DFT results

r2SCAN+U run on Co2V2O7 (P21/c) finished: electron DOS mass mde = 16 m0, effective DOS Nc (T = 300 K) = 1.7e+21 cm⁻³, energy offset of the next same-spin conduction band = 0.00 eV, hole effective mass = 8.9 m0, hole density-of-states effective mass = 12 m0, VB effective density of states at 300 K = 1.1e+21 cm⁻³